Calculated properties

When Zr$_2$Pt$_2$GaSb [I-42d] is calculated with PET-OMAD-S (machine-learned potential), the volume is 20.3 Å³/atom.
When a (100)-oriented surface of orthorhombic Pt$_3$Si (5.5 Å slab) is calculated with HSE06, the computed band gap is 0.00 eV.
We ran PET-OMat-S (machine-learned potential) on a (110)-oriented surface of WCr$_3$ [Fm-3m] (10.3 Å slab) and found that its surface energy is 3.17 J/m2.
When the Vac$_{\mathrm{Hf}}$ (q = 0) defect in HfAuAl [P31m] (supercell of 27 atoms) is calculated with HSE06, the density of states within about 0.4 eV of the Fermi level is 0.313 states/eV per atom.
When the (110) surface of SmH2 [Fm-3m] (9.6 Å film) is calculated with r2SCAN, the magnetic moment is 1.99 μB/atom.
We ran PBEsol on the Se$_{\mathrm{Cu}}$ (q = 0) defect in Ba$_4$Cu$_3$O$_6$Se [Im-3m] (supercell of 28 atoms) and found that its density of states within about 0.4 eV of the Fermi level is 0.178 states/eV per atom.
We ran r2SCAN on Tl2SeCl2Br4 [I4/m] (remark: doubtful: it includes the strain energy of another functional's geometry) and found that its formation energy is -0.72 eV/atom.
When the Vac$_{\mathrm{Bi}}$ (q = 0) defect in Bi$_2$AsSe [R-3m] (supercell of 28 atoms) is calculated with HSE06, the density of states within about 0.4 eV of the Fermi level is 0.382 states/eV per atom.
We ran HSE06 on a (10-10)-oriented surface of Rh$_2$Pd$_7$ [P-31m] (16.3 Å slab) (remark: doubtful: it includes the strain energy of another functional's geometry) and found that its surface energy is 1.73 J/m2.
We ran HSE06 on Gd$_3$TaO$_7$ [C222$_1$] and found that its computed widest gap near the Fermi level is 4.996 eV, its computed gap between filled and empty levels is 4.996 eV and its largest spin moment on one atom is 6.946 μB.
When a neutral C vacancy (next to 3 Hf and 3 Zr) in Hf3ZrC2Sn2 [P3m1] (32-atom cell) is calculated with r2SCAN, the density of states within about 0.4 eV of the Fermi level is 0.410 states/eV per atom.
We ran PBEsol+D3 on a (110)-oriented surface of Be$_2$SeTe [I-42d] (11.4 Å slab) (remark: doubtful: it includes the strain energy of another functional's geometry) and found that its surface energy is 0.74 J/m2.
We ran HSE06 on HfTiN$_2$ [R-3m] and found that its density of states within about 0.4 eV of the Fermi level is 0.334 states/eV per atom.
When a (001)-oriented surface of La$_5$RuTe$_4$ [I4/m] (12.8 Å slab) is calculated with r2SCAN+SOC (remark: doubtful: it includes the strain energy of another functional's geometry), the surface energy is 0.46 J/m2.
When a (11-20)-oriented surface of TiNbMo [P3m1] (8.9 Å slab) is calculated with optB88-vdW, the work function is 4.13 eV.
We ran PBEsol on a (101)-oriented surface of Zr$_4$PtAg [P4/mmm] (9.5 Å slab) and found that its work function is 3.30 eV.
When Ag$_2$In$_2$S$_3$O [Pm] is calculated with PBEsol, the density is 5.794 g/cm³, the mean distance to the nearest neighbour is 2.301 Å, the lattice constant a is 6.420 Å, the lattice constant b is 3.672 Å, the lattice constant c is 6.812 Å and the β of the conventional cell is 95.74 °.
When the Ge$_{\mathrm{i}}$ (q = 0) defect in HfTi$_2$GeO$_8$ [Pm] (supercell of 24 atoms) is calculated with r2SCAN, the computed widest gap near the Fermi level is 1.977 eV and the computed gap between filled and empty levels is 1.977 eV.
We ran r2SCAN on the Vac$_{\mathrm{Si}}$ (q = 0) defect (next to 4 Hf, 1 Nb and 4 Si) in HfTiNbSi$_6$ [Cm] (supercell of 36 atoms) and found that its density of states within about 0.4 eV of the Fermi level is 0.582 states/eV per atom.
When Au$_3$Sb$_2$ [R-3m] is calculated with HSE06, the computed band gap is 0.00 eV.
We ran r2SCAN on the Vac$_{\mathrm{Ga}}$ (q = 0) defect in BaPt$_2$Ga$_2$ [I4/mmm] (supercell of 25 atoms) and found that its mean outward shift of the defect site's first shell of neighbours is 0.171 Å and its largest shift of a host atom is 0.186 Å.
When the In$_{\mathrm{W}}$ defect in Ta$_2$NbWS$_8$ [P-6m2] (1-in-4 replacement) is calculated with rVV10, the density of states within about 0.4 eV of the Fermi level is 0.625 states/eV per atom.
We ran PBEsol on the Se$_{\mathrm{Br}}$ defect (3-fold site) in KBr$_2$Cl [Cm] (1-in-16 replacement) and found that its net spin moment of the cell is 1 μB and its largest spin moment on one atom is 0.389 μB.
We ran MACE-MPA-0 (machine-learned potential) on the Mg$_{\mathrm{Fe}}$ (q = 0) defect in MgFeRhPt [F-43m] (32-site supercell, all Δμ = 0 relative to the elemental phases) and found that its formation energy is -1.36 eV.
When the As$_{\mathrm{N}}$ (q = 0) defect (next to 3 Ga and 1 In) in InGa$_3$N$_2$As$_2$ [Pm] (supercell of 32 atoms) is calculated with r2SCAN, the mean outward shift of the defect site's first shell of neighbours is 0.345 Å and the largest shift of a host atom is 0.361 Å.
We ran r2SCAN+SOC on the Si$_{\mathrm{P}}$ defect in In$_3$GaPSb$_3$ [R3m] (1-in-4 replacement) (remark: doubtful: it includes the strain energy of another functional's geometry) and found that its substitution energy is 1.14 eV.
We ran r2SCAN+rVV10 on a (110)-oriented surface of Ti$_4$NiZn [P4/mmm] (4.2 Å slab) and found that its work function is 4.12 eV.
When the P$_{\mathrm{Se}}$ defect in K$_2$SnSeTe [P-1] (1-in-6 replacement) is calculated with r2SCAN (remark: doubtful: the moment doesn't fit the electron count, so bands are partly filled on this k-mesh), the net spin moment of the cell is 0.739 μB and the largest spin moment on one atom is 0.066 μB.
We ran M06-2X on the Te$_{\mathrm{Se}}$ defect (site 3 of 4) in GeSb$_4$Se$_7$ [P-3m1] (1-in-28 replacement) (remark: doubtful) and found that its computed widest gap near the Fermi level is 2.340 eV and its computed gap between filled and empty levels is 2.340 eV.
We ran HISS on the (110) surface of Tl2ReCl2Br4 [C2/m] (5.7 Å film) (remark: not the ground state) and found that its electron affinity is 4.03 eV.
When the Vac$_{\mathrm{Mn}}$ (q = 0) defect in MnBr$_2$ [P6$_3$mc] (in the bromine-rich limit, using a cell of 24 atoms) is calculated with MACE-MPA-0 (machine-learned potential) (remark: doubtful: it includes the strain energy of another functional's geometry), the formation energy is -1.14 eV.
We ran PBEsol on Nb3Ru [Fm-3m] and found that its density of states within about 0.4 eV of the Fermi level is 0.601 states/eV per atom.